DFT results

Task: estimate the LAK on r2SCAN geometries result for a Zn atom (bonded to 4 O; 2.48 Å from the defect) at interstitial H (charge +1; as a hydroxyl; nearest metals Zn at 2.4 Å, Zn at 2.5 Å, Zn at 2.5 Å, In at 2.7 Å and Ga at 2.9 Å) in amorphous InGaZnO4 (remark: such values missed their lab check; a learned potential made the glass).
Answer: ⁶⁷Zn NQCC (C_Q) -25.8 MHz

Q: What does RPBE//r2SCAN+rVV10 give for the reaction O-AlMe2* + NH2 → O-AlMe(CH2)* + NH3 (hydrogen abstraction by a radical; following O-H* + AlMe3 → O-AlMe2* + CH4; the grafted Al is bonded to one O and one OH of the surface) on α-cristobalite SiO2(101) with a single-silanol surface concentration of 4.9 × 10¹⁴ cm⁻² (periodic cell with a 1.63 nm² cross section) (remark: not checked against measurements; depends by tenths of an eV on whether the radical is hydrogen-bonded; depends on whether the radical takes a hydrogen bond)?
A: The activation energy from the adsorbed state is 0.17 eV, the transition state energy E_TS referenced to the non-interacting reactants is -0.01 eV, the reverse activation energy relative to the adsorbed products is 0.57 eV and the overall ΔE‡ including the desorption step (greatest rise from any state to any that follows it) is 0.17 eV.